DFT (PBE) predicts that neutral Ga on the Zr site (Ga_{Zr}) in tetragonal Zr-Ga compound Zr₂Ga in #140 (periodic cell with 24 atoms) has a density of states within about 0.4 eV of the Fermi energy of 0.963 states/eV per atom.

DFT (PBE) gives C on the B site (C_{B}) (3-fold site) in hexagonal Ru₂B₃ (ruthenium boride) in #194 (C doping level: 16.7%) a density of states within about 0.4 eV of the Fermi energy of 0.491 states/eV per atom.

DFT (PBE) predicts that a neutral C vacancy in NbMoCN in P3m1 (36-atom cell) has a density of states within about 0.4 eV of the Fermi energy of 0.375 states/eV per atom.

DFT (PBE) predicts that the neutral Fe vacancy (V_{Fe}) in cubic FeAl (iron monoaluminide) in #221 (periodic cell with 32 atoms) has a density of states within about 0.4 eV of the Fermi energy of 1.048 states/eV per atom, a spin polarization near EF of -62.76 %, a M_tot per cell of 11.07 Bohr magnetons and a maximum atom-resolved spin moment of 1.893 Bohr magnetons.

vdW-DF-C09 gives W on the Ta site (W_{Ta}) in orthorhombic TaTi₃Si₄ (tantalum titanium silicide) in #47 (1/4 substitution) a density of states within about 0.4 eV of the Fermi energy of 0.604 states/eV per atom.

PW91 predicts that rhombohedral HfTi₃CN₃ in #160 has a density of states within about 0.4 eV of the Fermi energy of 0.361 states/eV per atom.

DFT (r2SCAN) gives the neutral Pd vacancy (V_{Pd}) (4-fold site) in trigonal Pd₆GeSi₂ in #157 (periodic cell with 27 atoms) a density of states within about 0.4 eV of the Fermi energy of 0.231 states/eV per atom.

DFT (PBE) gives a neutral O interstitial defect (Oᵢ) in 1T'-tantalum ditelluride (periodic cell with 27 atoms) a density of states within about 0.4 eV of the Fermi energy of 0.379 states/eV per atom.